Computed values

We ran Boltzmann equation in r2SCAN, with Te's mass set to 79 on monoclinic CdCu2GeTe2S2 [C2, no. 5] (temperature: 300, mass of: Te, mass: 79.0) and found that its mean lattice thermal conductivity at 300 K by the Boltzmann equation in r2SCAN, with one element's mass changed is 3.93 W/(m K), its lattice thermal conductivity in its best direction at 300 K by the Boltzmann equation in r2SCAN, with one element's mass changed is 4.13 W/(m K), its lattice thermal conductivity in its worst direction at 300 K by the Boltzmann equation in r2SCAN, with one element's mass changed is 3.68 W/(m K), its ratio of the best direction's lattice thermal conductivity to the worst's at 300 K by the Boltzmann equation in r2SCAN, with one element's mass changed is 1.12, its mean lattice thermal conductivity with one isotope of each element at 300 K by the Boltzmann equation in r2SCAN, with one element's mass changed is 3.96 W/(m K) and its mean width of the phonons, as a share of their frequency, at 300 K by the Boltzmann equation in r2SCAN, with one element's mass changed is 3.13 %.
We ran r2SCAN+U on tetragonal FeCu4La4BaO13 [P4/m, no. 83] and found that its formation energy is -2.43 eV per atom.
When MgGeO3 ilmenite is calculated with r2SCAN+U, of the electrons alone, at long wavelengths, the birefringence is 0.081 and the refractive index is 1.838. In the lab, MgGeO3 (phase not stated) shows a refractive index of 1.741 (at 589 nm, least principal value).
We ran r2SCAN+rVV10 on a (10-10)-oriented rhombohedral In2Cd3S6 surface [R3, no. 146] and found that its surface energy is 0.61 J/m².
When tetragonal BiTi3Te [P4/nmm, no. 129] (wavelength: 633, thickness: 10) is calculated with r²SCAN, the least plasma energy over polarisations is 0.58 eV, the ratio of the second-greatest to the greatest of the three principal plasma energies is 0.66, the reflectance at 633 nm is 48 %, the plasmonic quality −ε1/ε2 at 633 nm is 0.00, the lightness L* is 74 and the redness a* is 1.
We ran r²SCAN on orthorhombic Zn4Y3Si4 [Immm, no. 71] and found that its density is 5.28 g/cm³, its energy above competing phases is 7 meV/atom, its cohesive energy is 3.96 eV/atom and its states at Fermi level is 0.26 per eV per atom.
We ran HSE on trigonal Cu2BaGeS4 [P3121, no. 152] and found that its lattice thermal conductivity along a at 300 K by the Boltzmann equation in HSE06 is 1.59 W/(m K), its lattice thermal conductivity along b at 300 K by the Boltzmann equation in HSE06 is 1.59 W/(m K), its lattice thermal conductivity along c at 300 K by the Boltzmann equation in HSE06 is 1.46 W/(m K), its free path beyond which half of the heat is carried at 300 K by the Boltzmann equation in HSE06 is 50.0 nm, its mean lattice thermal conductivity with one isotope of each element at 300 K by the Boltzmann equation in HSE06 is 1.55 W/(m K) and its share of the heat-carrying phonons' scattering that is by four-phonon collisions at 300 K by the Boltzmann equation in HSE06 is 8.9 %.
When cubic RhBiSe [P213, no. 198] is calculated with r²SCAN, the lattice thermal conductivity along a at 300 K by the Boltzmann equation in r2SCAN is 10.44 W/(m K), the lattice thermal conductivity along b at 300 K by the Boltzmann equation in r2SCAN is 10.44 W/(m K), the lattice thermal conductivity along c at 300 K by the Boltzmann equation in r2SCAN is 10.44 W/(m K), the free path beyond which half of the heat is carried at 300 K by the Boltzmann equation in r2SCAN is 101.3 nm, the mean lattice thermal conductivity with one isotope of each element at 300 K by the Boltzmann equation in r2SCAN is 10.60 W/(m K) and the share of the heat-carrying phonons' scattering that is by four-phonon collisions at 300 K by the Boltzmann equation in r2SCAN is 3.3 %.
When SnV2O6 [P42/mnm] (temperature: 300, grain: 20) is calculated with Boltzmann equation in r2SCAN (remark: without scattering by spins), the mean lattice thermal conductivity at 300 K by the Boltzmann equation in r2SCAN is 6.25 W/(m K), the lattice thermal conductivity in its worst direction at 300 K by the Boltzmann equation in r2SCAN is 6.00 W/(m K), the ratio of the best direction's lattice thermal conductivity to the worst's at 300 K by the Boltzmann equation in r2SCAN is 1.06 and the mean lattice thermal conductivity in r2SCAN at 300 K in grains of 20 nm is 3.74 W/(m K).
When a (110)-oriented tetragonal La2CaSb2 surface [I4/mmm, no. 139] is calculated with r2SCAN+rVV10, the surface energy is 0.73 J/m².
We ran r²SCAN on monoclinic Sc6SiSe5 [C2/m, no. 12] and found that its calculated band gap is 0.00 eV.
We ran r²SCAN on a (310)-oriented cubic ordered Mg0.25Cd0.75S surface [P-43m, no. 215] (remark: perhaps lowered by a distortion) and found that its surface energy is 0.67 J/m².